[DFT (PBEsol)] hydroxylated monoclinic HfO2(-111), with 2.3 terminal OH and 2.3 bridging OH per nm², band of the O-H stretch of hydrogen-bonded OH bonded to two Hf (one mode per cell) at the reacting site after the step OH* + MeSO3H → O3SMe* + H2O, 1.3 nm² cell (remark: such values missed their lab check in r2SCAN+rVV10; the product may have lower forms): harmonic frequency = 3517 cm^-1